First-principles data

[PBEsol] SrIrNiSb2, (100) film, about 11 Å thick (on the ordered crystal's own axes): unit-cell parameter a = 4.548 Å, b-axis length = 10.25 Å, average nearest-neighbor distance ⟨d_NN⟩ = 2.658 Å, thickness t measured between outermost atomic centres = 9.707 Å
[r²SCAN] Cd3HgZnS5 (space group P1): unit-cell parameter a = 4.073 Å, b-axis length = 5.796 Å, lattice constant c = 10.85 Å
[r²SCAN] černýite (SnCdCu₂S₄), substitutional phosphorus impurity at the tin site, 1 in every 4 substituted: unit-cell parameter a = 5.565 Å, lattice constant c = 10.75 Å, ⟨d_NN⟩ (dopant site, 4-fold coordination) = 2.249 Å, relative change in volume per atom = -1.833 %
[r²SCAN] Ag₃AsO₄ (space group P4̄3n), substitutional aluminum impurity at the arsenic site, 1 in every 4 substituted: unit-cell parameter a = 6.083 Å, ⟨d_NN⟩ (dopant site, 4-fold coordination) = 1.772 Å, relative change in volume per atom = -2.741 %
[PBEsol] Fe6Pt3PdNi2 (space group P4/mmm), Cr substituting for Fe (site 1 of 3), 8.33% Cr (remark: doubtful): unit-cell parameter a = 2.634 Å, lattice constant c = 21.74 Å, ⟨d_NN⟩ (dopant site, 12-fold coordination) = 2.590 Å, relative change in volume per atom = 0.025 %
[PBEsol] NiSc₅Mg₄ (space group P4/mmm), substitutional cadmium impurity at the magnesium site (site 1 of 2), with 25% cadmium: unit-cell parameter a = 3.195 Å, lattice constant c = 20.56 Å, ⟨d_NN⟩ (dopant site, 12-fold coordination) = 3.096 Å, relative change in volume per atom = -1.413 %
[r²SCAN] Ba3Pt7Cu2 (space group R-3m): unit-cell parameter a = 5.579 Å, lattice constant c = 26.29 Å
[r²SCAN] A15 Mo3Al (space group Pm-3n), Ga substituting for Mo, 1 in 24: unit-cell parameter a = 4.949 Å, ⟨d_NN⟩ (dopant site, 14-fold coordination) = 2.882 Å, relative change in volume per atom = 0.178 %